Calculated properties

Calculations on V12O13 (P-1) with HSE06 yield a magnetic moment of 0.00 μB/atom.
With LDA, we obtain for the (116) surface of V3WRe5Al (I4/mmm) a surface energy of 3.73 J/m2.
Calculations on Ir8B8I (C2/m) with r2SCAN yield a magnetic moment of 0.00 μB/atom.
With r²SCAN+rVV10, we obtain for the (010) surface plane of AlLiKRbAs2 (Cmce) a semilocal electron affinity of -0.25 eV and a semilocal ionisation energy of 1.73 eV.